Calculated properties

Formula & System & Method & Remark & Lower limit of log10 of the uptake rate on Ru(0001) over that on SiOCH (150 °C) & Lower limit of log10 of the uptake rate on Ru(0001) over that on SiOCH (250 °C) & Lower limit of log10 of the uptake rate on Ru(0001) over that on SiOCH (350 °C) & Upper limit of log10 of the uptake rate on Ru(0001) over that on SiOCH (150 °C) & Upper limit of log10 of the uptake rate on Ru(0001) over that on SiOCH (250 °C) & Upper limit of log10 of the uptake rate on Ru(0001) over that on SiOCH (350 °C) \\
\hline
adsorbate-free Ru(0001) against model SiOCH (methylated a-SiO2, 2.8 Si-bound CH3 and 1.4 OH per square nanometre) & initial uptake of tricarbonyl(1,3-cyclohexadiene)ruthenium after the inhibitor aniline (100 Pa; a layer with a one-molecule gap in each cell wherever it stays), under 10 Pa of precursor & transition-state theory on rev-vdW-DF2//r2SCAN+rVV10 (no better than guessing on published processes) & this method missed its lab check on sticking probabilities; first steps on ideal surfaces, not a film's selectivity; one patch of a glass that a learned potential made; the limits are for a further step that takes 1 s or no time; the slab may have a lower form; this approach missed its lab check on selectivity; uptake on Ru(0001) may be too high; uptake on SiOCH is rough & 15.1 & 13.5 & 12.4 & 17.6 & 15.3 & 13.7 \\